First-principles data

DFT (PBEsol) predicts that triclinic ordered AgTe0.25S1.75 [P1, no. 1] has a conduction-band effective mass of 0.47 mₑ. PBEsol+SOC gives hexagonal HgMoN2 (mercury molybdenum nitride) [P63mc, no. 186] an electronic DOS in a window of about ±0.2 eV centered on the Fermi energy of 0.209 states/eV per atom. DFT (PBEsol) gives tetragonal intermetallic BaLa3 [P4/mmm, no. 123] a formation energy per atom of 0.07 eV per atom. DFT (PBEsol) gives orthorhombic ScGaAlN3 (scandium gallium aluminum nitride) [Imm2, no. 44] a formation energy per atom of -1.12 eV per atom. hybrid DFT (HSE06) gives orthorhombic ordered Ga0.8Al0.2As0.4P0.6 [Imm2, no. 44] a cell volume per atom of 21.4 Å³ per atom. DFT (PBEsol) gives rhombohedral YZrPSe [R3m, no. 160] an electronic DOS in a window of about ±0.2 eV centered on the Fermi energy of 0.305 states/eV per atom, a Fermi velocity averaged over the Fermi surface of 3.382 10⁵ m/s, an isotropic shear modulus μ (Hill approximation) of 57.28 GPa, a polycrystalline Young's modulus (Hill) of 145.3 GPa, a c11 of 159.6 GPa and a c12 of 63.63 GPa. DFT (PBEsol) gives rhombohedral LiFe2IO6 [R3, no. 146] a net magnetic moment μ of 0.00 μ_B/atom. r²SCAN+SOC predicts that cubic intermetallic SrYIr4 [F-43m, no. 216] has an electronic DOS in a window of about ±0.2 eV centered on the Fermi energy of 0.891 states/eV per atom. DFT (PBEsol) predicts that trigonal Ge2CdS2Te [P3m1, no. 156] (remark: without LO-TO splitting) has a top zone-centre optical mode of 232 1/cm. SevenNet-0 (machine-learned potential) gives tetragonal LaPdMnGe2 (lanthanum palladium manganese germanide) [I-4m2, no. 119] ((110)-plane biaxial strain: +1%) (remark: without LO-TO splitting) a top zone-centre optical mode of 177 1/cm. DFT (LDA) predicts that monoclinic Rb2AcYTe2S2 [P2/m, no. 10] (remark: doubtful: it includes the strain energy of another functional's geometry) has an excess enthalpy over a mechanical mixture of P2/m Rb2AcYTe4 and P2/m Rb2AcYS4 of 40.69 meV atom⁻¹. BEEF-vdW predicts that orthorhombic zinc diphosphide [Pna21, no. 33] has a highest phonon frequency at q = 0 for the cell used in the calculation of 458.0 1/cm. DFT (LDA) predicts that tetragonal ordered InP0.5As0.5 [P-4m2, no. 115] has a cell volume per atom of 26.0 Å³ per atom. PET-OMat-S (machine-learned potential) predicts that Rh4NiPtAl6 [I4/mmm] has a lowest zone-centre optic mode frequency (negative when imaginary) of 84.02 1/cm. DFT (r2SCAN) predicts that orthorhombic TaNbGe (tantalum niobium germanide) [Fmmm, no. 69] (+2% uniaxial deformation along [001]) has a lowest zone-centre optic mode frequency (negative when imaginary) of 78.40 1/cm. rev-vdW-DF2 predicts that SnZnTe2 [R3m] has an isotropic shear modulus μ (Hill approximation) of 12.16 GPa, a polycrystalline Young's modulus (Hill) of 30.91 GPa, a c11 of 57.98 GPa, a c12 of 19.12 GPa, a c13 of 9.14 GPa and a c33 of 28.12 GPa. N12 predicts that tetragonal Na2HgTe2 (sodium mercury telluride) [I4/mmm, no. 139] (remark: doubtful) has a directionally averaged hole effective mass (harmonic mean) of 0.789 mₑ. r²SCAN+SOC gives NiAs-type scandium monotelluride (-1.5% uniaxial deformation along [11-20]) an electronic DOS in a window of about ±0.2 eV centered on the Fermi energy of 0.765 states/eV per atom, a Fermi velocity averaged over the Fermi surface of 3.082 10⁵ m/s, a strain energy of 1.023 meV atom⁻¹ and a longitudinal stress in uniaxial tension (+) or compression (−) of -1.028 GPa. DFT (r2SCAN) gives hexagonal intermetallic WPt5 [P-62m, no. 189] (uniaxially strained by +3% along [1-100], zero transverse strain) a theoretical E_gap of 0.00 eV. GFN1-xTB (tight binding) gives rhombohedral MgBi2Te4 (magnesium bismuth telluride) [R-3m, no. 166] (shear strain of +1.2% between the [0001] and [1-100] directions) a lowest zone-centre optic mode frequency (negative when imaginary) of 24.54 1/cm. DFT (PBEsol) predicts that rhombohedral ordered ZnSn0.5Si0.5O3 [R3, no. 146] has a lowest zone-centre optic mode frequency (negative when imaginary) of 113.1 1/cm, an average ε∞ of 4.353, a n∞ (orientational average) of 2.086 and an optical birefringence (extraordinary minus ordinary) of -0.078. hybrid DFT (HSE06) gives rhombohedral ordered Ga0.2Al0.8As0.6Sb0.4 [R3m, no. 160] (remark: doubtful: it includes the strain energy of another functional's geometry) a formation energy per atom of -0.44 eV per atom. DFT (PBEsol) predicts that Cu4Ni2Sn3Sb3 [R32] (+3% biaxial strain in the (11-20) plane) (remark: doubtful) has a strain energy of 13.76 meV atom⁻¹. DFT (r2SCAN) gives rhombohedral PbCd5S6 (lead cadmium sulfide) [R3, no. 146] a formation energy per atom of -0.75 eV per atom.